wurtzite AlN (P63mc), Au on Al's site, charge -2 | HSE06 (partly with r2SCAN force constants) + T-matrix (remark: not checked against measurements; the defect's scattering is probably a little low; a weak resonance can come from the cell's size; from a small supercell, whose images affect the defect strongly) | phonon-scattering resonance frequency f$_{res}$ 1.2 THz
Hf(OtBu)4 adsorbed on 4H-SiC(0001), with one OH on each top Si atom, molecular adsorption, coverage 0.56 nm⁻² | ωB97M-V//r2SCAN+rVV10 (remark: not checked against measurements; an idealized termination) | binding energy to the surface (negative if bound) -0.97 eV
(100) LiF surface, reaction Li* + F* + Ga(NMe2)3(g) → Li(NMe2)* + GaF(NMe2)2(g) at a top Li atom (originally bonded to 5 F), cell area 1.18 nm² | HSE06-D3(BJ)//r2SCAN+rVV10 (remark: not checked against measurements) | ΔE of ligand uptake 2.10 eV
surface reaction C5H5* → cyclo[CCHCHCHCH]* + H* on CoSi$_{2}$(111) (Si termination) | r2SCAN+rVV10//rev-vdW-DF2 (remark: not checked against measurements) | reaction energy E$_{rxn}$, non-interacting separate adsorbates -0.14 eV
MnP-type NiSi (Pnma), Nb migration by the vacancy mechanism, path: the lowest for long-range travel along one line, on Ni's site, paired with a vacancy of Ni | r2SCAN (remark: a rival form or path lies close; not checked against measurements) | volume of migration, defined as +∂E$_{m}$/∂p 3.4 Å^3 | ∂E$_{m}$/∂ε$_{biax}$ in the (001) plane, tensile strain positive -151 meV/% | change in migration barrier per unit tensile strain, uniaxial stress along [100] -148 meV/%
gas-phase dissociation MoCpCl(CO) → MoCp(CO) + Cl | PBE0-D3(BJ)//ωB97X-D3(BJ) (remark: not checked against measurements; a ground state's spin is unsure) | bond cleavage energy at 0 K 4.49 eV
I atom elimination from SiHI$_{2}$ upon gas-phase electron capture to leave the SiHI⁻ anion | CCSD(T)//ωB97X-D3(BJ) (remark: not checked against measurements) | thermochemical onset at 0 K 0.33 eV
dissociation of adsorbed H$_{2}$O into adsorbed OH and H on O-precovered Ru(0001) (7.9 O atoms per nm²), A = 1.02 nm² | r2SCAN+rVV10//rev-vdW-DF2 (remark: not checked against measurements) | reaction energy E$_{rxn}$, non-interacting separate adsorbates 0.50 eV